DFT results

Q: What does PET-MAD-S 1.6 (machine-learned potential) give for the (0001) surface of dhcp Pd (t_film = 11.3 Å)?
A: The surface energy σ is 1.53 J/m^2.
Experimentally, Pd (fcc, Fm-3m) has a mean surface energy of 2.1 J/m².

Q: What does MACE-MPA-0 (machine-learned potential) give for the (100) surface of Ni2FeMn in I-4m2, no. 119 (t_film = 5.2 Å) (remark: not the ground state)?
A: The surface energy σ is 2.20 J/m^2.

Q: What does PBEsol+U give for the (001) surface of TiO2 in Pnma (4.5 Å film) (remark: doubtful: it includes the strain energy of another functional's geometry)?
A: The surface energy σ is 0.83 J/m^2.
Experimentally, TiO2 (rutile, P42/mnm) has a mean surface energy of 2.2 J/m² (surface enthalpy).

Q: What does PBEsol give for the (001) surface of WGeSi in Cmcm, no. 63 (t_film = 9.2 Å)?
A: The surface energy σ is 2.19 J/m^2.

Q: What does r2SCAN give for the (11-20) surface of CrNaSe2 in R-3m, no. 166 (t_film = 7.3 Å)?
A: The surface energy σ is 0.75 J/m^2.

Task: estimate the PBEsol result for the (001) surface of MoGe2 in Pnma (17.1 Å film).
Answer: surface energy σ 2.44 J/m^2

Q: What does MACE-MPA-0 (machine-learned potential) give for the (100) surface of CaBa2B2O6 in C2/m, no. 12 (t_film = 4.2 Å)?
A: The surface energy σ is 0.96 J/m^2.

Q: What does PET-OMat-S (machine-learned potential) give for the (001) surface of HfZrO4 in P-421m (12.9 Å film)?
A: The surface energy σ is 1.60 J/m^2.